DFT results

Compound & Symmetry & Method & Remark & Energy of mixing from NbSn2S3Se3 and ZrSn2S3Se3 in the P3m1 structure [meV/atom] \\
\hline
ZrNbSn$_4$S$_6$Se$_6$ & P3m1 & optB88-vdW & doubtful: it includes the strain energy of another functional's geometry & 3.107 \\